First-principles data

1. Ag₂Al₇Y₃ (R3̄m), Zr at the Y position (Zr_Y) (20-fold site), doped with 16.7% zirconium: rev-vdW-DF2 density of electronic states g(E) within roughly 0.4 eV on either side of the Fermi level 0.358 states/eV per atom
2. TaMoSSe3 (P3m1), neutral Ta interstitial, 48-atom cell: r²SCAN+D3(BJ) density of electronic states g(E) within roughly 0.4 eV on either side of the Fermi level 0.322 states/eV per atom
3. Ti2CoCu3Al2 (Pm), In substituting for Al (5-fold site), 12.5% In: PBEsol density of electronic states g(E) within roughly 0.4 eV on either side of the Fermi level 0.690 states/eV per atom
4. Ni₄PdSc (F4̄3m), neutral antisite Ni on the Pd sublattice (Ni_Pd), simulation box of 24 atoms: r²SCAN+rVV10 density of electronic states g(E) within roughly 0.4 eV on either side of the Fermi level 1.242 states/eV per atom